Simulation summary

HfTi2NbN4 (P4mm), Sn substituting for Ti (site 1 of 2), 1 in 8 | hybrid DFT (HSE06) (remark: doubtful: it includes the strain energy of another functional's geometry) | substitutional energy 6.95 eV
AgMg4Sc3 (P4/mmm), cadmium replacing scandium (Cd_Sc) (14-fold site), 1 in 12 | r2SCAN+D3(BJ)-ATM | substitutional energy -0.13 eV
niobium gallium carbide MAX phase (P63/mmc), silicon replacing gallium (Si_Ga), 1 in 8 | hybrid DFT (HSE06) | substitutional energy 0.12 eV
AgY5Zn2 (Fmmm), cadmium replacing zinc (Cd_Zn), 1 in 8 | hybrid DFT (HSE06) | substitutional energy 0.19 eV
AsGa6In2P7 (R3m), silicon replacing gallium (Si_Ga) (site 5 of 6), 1 in 18 | DFT-PBEsol | substitutional energy 1.25 eV
BaCd2K2Te4 (P-1), mercury replacing cadmium (Hg_Cd), 1 in 6 | DFT-PBEsol | substitutional energy 0.46 eV
A15 niobium-tin, gold replacing niobium (Au_Nb), 1 in 24 | DFT (r2SCAN) | substitutional energy -0.05 eV
AlAsCdSe (R3m), tin replacing aluminum (Sn_Al), 1 in 7 | DFT (r2SCAN) | substitutional energy 1.97 eV